{"formula": "orthorhombic CaCu2O3", "sg": "Pmmn, No. 59", "case": "-0.5% biaxial strain in the (001) plane", "xc": "PBEsol+DMFT", "maximum long-time d-shell magnetic moment in the paramagnetic phase [μB]": 0.819, "largest instantaneous d-electron local moment [μB]": 0.929}